DFT results

| crystal | case | functional | remark | nuclear quadrupole coupling constant C_Q of ¹⁷O [MHz] |
|---|---|---|---|---|
| InGaZnO$_4$ with an amorphous structure | O atom (bonded to 2 In, 1 Ga and 1 Zn; 2.93 Å from the defect) at an O vacancy holding two H (charge 0; as two H on metals; the missing O was bonded to 2 In and 1 Zn; nearest metals In at 2.0 Å, In at 2.4 Å, Zn at 3.2 Å, Ga at 3.3 Å and Ga at 3.6 Å) | HSE06 on r2SCAN geometries | such values missed their lab check; a learned potential made the glass | 3.59 |